Calculated properties

formula & symmetry & system & method & work function [eV] \\
\hline
Ga$_{2}$ZnTi$_{5}$ & I4/mmm, tetragonal & (100)-oriented surface, d$_{slab}$ = 7.9 Å & DFT-HSE06 & 3.99 \\